Within r²SCAN, a silver substitutional on cobalt in full-Heusler Co2FeAl (1 in 16) is found to have a density of states within about 0.4 eV of the Fermi energy of 0.256 states/eV per atom, an electron spin polarization in an energy window around E_F of 33.30 %, a total spin moment m_s of the cell of 42 Bohr magnetons and a maximum local spin moment of 3.019 Bohr magnetons.
tetragonal CoPd5As in P4/mmm was studied in r2SCAN+rVV10, where its density of states within about 0.4 eV of the Fermi energy equals 0.421 states/eV per atom and its maximum local spin moment equals 2.482 Bohr magnetons.
A lithium substitutional on copper in trigonal RuCu2Al6 in P-3m1 (1 in 8) was studied in GGA-PBEsol, where its density of states within about 0.4 eV of the Fermi energy equals 0.396 states/eV per atom.
Within HISS, a lutetium substitutional on rhodium in tetragonal Ti2Rh in I4/mmm (1 in 9) is found to have a density of states within about 0.4 eV of the Fermi energy of 0.485 states/eV per atom.
Within HSE06+D3(BJ), a lutetium substitutional on tantalum (site 1 of 2) in 6R-TaS2 (1 in 8) is found to have a density of states within about 0.4 eV of the Fermi energy of 0.320 states/eV per atom.
monoclinic TiSi in C2/c was studied in WC, where its density of states within about 0.4 eV of the Fermi energy equals 0.471 states/eV per atom.
Within r2SCAN+SOC, an aluminum substitutional on tantalum in anti-CdI2-type Ta2C (1 in 18) is found to have a density of states within about 0.4 eV of the Fermi energy of 0.248 states/eV per atom.
Within GGA-PBEsol, Hf2CSe MAX phase is found to have a density of states within about 0.4 eV of the Fermi energy of 0.210 states/eV per atom.
triclinic WSe6ICl6 in P-1 was studied in LDA, where its density of states within about 0.4 eV of the Fermi energy equals 0.553 states/eV per atom.
Within mBEEF, a neutral chromium monovacancy in orthorhombic CrIr5 in Amm2 (36-atom cell) is found to have a density of states within about 0.4 eV of the Fermi energy of 0.920 states/eV per atom.
Within HSE, orthorhombic CaMgCu in Pbcm is found to have a density of states within about 0.4 eV of the Fermi energy of 0.412 states/eV per atom.
Within SCAN+rVV10, a niobium substitutional on titanium in hexagonal Ti3Ir2Sn3 in P-62m (1 in 9) is found to have a density of states within about 0.4 eV of the Fermi energy of 0.656 states/eV per atom.
Within HSE, monoclinic Y4SiAsS2 in P2/m (remark: doubtful) is found to have a density of states within about 0.4 eV of the Fermi energy of 0.185 states/eV per atom.
hexagonal ZrMn6AlSn5 in P-6m2 was studied in HSE, where its density of states within about 0.4 eV of the Fermi energy equals 0.339 states/eV per atom, its electron spin polarization in an energy window around E_F equals -5.60 % and its maximum local spin moment equals 4.128 Bohr magnetons.
Within HSE, an indium substitutional on iridium in D019 WIr3 (1 in 18) is found to have a density of states within about 0.4 eV of the Fermi energy of 0.443 states/eV per atom.
A neutral interstitial hydrogen atom in rhombohedral Cu4Al3 in R-3 (28-atom cell) was studied in r²SCAN, where its density of states within about 0.4 eV of the Fermi energy equals 0.199 states/eV per atom.